We ran r2SCAN on Sr2Ag3GaAl4 intermetallic (space group P-4m2, No. 115) and found that its states at the Fermi level is 0.43 per eV per atom.
When Sr3InO (strontium indium oxide) (space group C2/c, No. 15) is calculated with r2SCAN+rVV10, the states at the Fermi level is 0.35 per eV per atom.
We ran r2SCAN on Rh4CuGa3 intermetallic (space group Pmmm, No. 47) and found that its states at the Fermi level is 0.42 per eV per atom.
We ran r2SCAN on La3Au2In intermetallic (space group P4/mmm, No. 123) and found that its states at the Fermi level is 0.78 per eV per atom.
We ran r2SCAN on Mg2MoPt9 intermetallic (space group P4/mmm, No. 123) and found that its states at the Fermi level is 0.70 per eV per atom.
We ran r2SCAN on RhSn intermetallic (space group P6/mmm, No. 191) and found that its states at the Fermi level is 0.27 per eV per atom.
We ran r2SCAN+rVV10 on La2Fe2I (lanthanum iron iodide) (space group P63/mmc, No. 194) and found that its states at the Fermi level is 0.36 per eV per atom.
We ran r2SCAN on Sr2RhCu3 intermetallic (space group Fmmm, No. 69) and found that its states at the Fermi level is 0.41 per eV per atom.
We ran r2SCAN+rVV10 on ThSbTe (space group P4/nmm, No. 129) and found that its states at the Fermi level is 0.41 per eV per atom.
When Hf3Pt12Au (space group P4/mmm) is calculated with r2SCAN, the states at the Fermi level is 0.52 per eV per atom.
We ran r2SCAN on Ag3MnS4 (space group I-42m) and found that its states at the Fermi level is 0.32 per eV per atom.
When Zr3BTe (space group Cmcm) is calculated with r2SCAN, the states at the Fermi level is 0.39 per eV per atom.